Within RPA@r2SCAN, Li3AlGa2O6 (space group No. 12) (remark: doubtful: it includes the strain energy of another functional's geometry) is found to have an energy relative to the composition-weighted average of LiAlO2 and LiGaO2 in their R-3m forms of 6.666 meV atom⁻¹.